crystal & symmetry & method & result \\
\hline
ThIr3B2 & P6/mmm & r2SCAN meta-GGA & unsigned on-site spin magnetic moment (Th, w/ SOC) 0.14 μ_B \\
Eu4BiI5 & C2/m, no. 12 & r2SCAN+rVV10 & unsigned on-site spin magnetic moment (Eu, w/ SOC) 6.91 μ_B \\
CrMnRuSb & F-43m, no. 216 & r2SCAN meta-GGA & unsigned on-site spin magnetic moment (Cr, w/ SOC) 2.88 μ_B; unsigned on-site spin magnetic moment (Mn, w/ SOC) 3.89 μ_B; unsigned on-site spin magnetic moment (Ru, w/ SOC) 0.56 μ_B; total spin moment (SOC included) 1.64 μB per formula unit \\
Ti3V3Sn2 & R32, no. 155 & r2SCAN meta-GGA & unsigned on-site spin magnetic moment (V, w/ SOC) 1.52 μ_B \\
C12H12N2O16Yb2 & P-1, no. 2 & r2SCAN+rVV10 & unsigned on-site spin magnetic moment (Yb, w/ SOC) 0.86 μ_B \\
Ba2MnSnTe5 & Cmc21 & r2SCAN+rVV10 & unsigned on-site spin magnetic moment (Mn, w/ SOC) 4.40 μ_B \\
Pd3Pt2Au2 & P-1, no. 2 & r2SCAN meta-GGA & unsigned on-site spin magnetic moment (Pd, w/ SOC) 0.00 μ_B; unsigned on-site spin magnetic moment (Pt, w/ SOC) 0.00 μ_B; total spin moment (SOC included) 0.00 μB per formula unit \\
Cs2NaNpBr6 & Fm-3m & r2SCAN+rVV10 & unsigned on-site spin magnetic moment (Np, w/ SOC) 3.61 μ_B; total spin moment (SOC included) 3.88 μB per formula unit \\
Sr5Au2Zn & I4/mcm, no. 140 & r2SCAN meta-GGA & unsigned on-site spin magnetic moment (Zn, w/ SOC) 0.23 μ_B; total spin moment (SOC included) 0.13 μB per formula unit \\
Rb3Pa2Se5Cl2 & I4/mmm & r2SCAN+rVV10 & unsigned on-site spin magnetic moment (Pa, w/ SOC) 0.38 μ_B \\
RbHg2UCl6 & P-3m1 & r2SCAN+rVV10 & unsigned on-site spin magnetic moment (U, w/ SOC) 1.00 μ_B \\
NaNpOsO6 & P-31c & r2SCAN meta-GGA & unsigned on-site spin magnetic moment (Np, w/ SOC) 1.20 μ_B; unsigned on-site spin magnetic moment (Os, w/ SOC) 1.16 μ_B \\
WFe2Rh5 & I4/mmm, no. 139 & r2SCAN meta-GGA & unsigned on-site spin magnetic moment (Fe, w/ SOC) 3.26 μ_B \\
NbMo2Te2Se4 & P3m1, no. 156 & r2SCAN+rVV10 & unsigned on-site spin magnetic moment (Nb, w/ SOC) 0.34 μ_B; total spin moment (SOC included) 0.84 μB per formula unit \\
Ba2CuTeO6 & I4/mmm & r2SCAN meta-GGA & unsigned on-site spin magnetic moment (Cu, w/ SOC) 0.66 μ_B \\
Ba3Np2O7 & I4/mmm, no. 139 & r2SCAN meta-GGA & unsigned on-site spin magnetic moment (Np, w/ SOC) 2.43 μ_B \\